DFT results

| formula | method | remark | interfacial work of separation [J/m^2] |
|---|---|---|---|
| C15 NdMg2 (100)/tetragonal FeGa3 (001) interface | r2SCAN+rVV10 | this method failed a lab check: work of separation | 2.86 |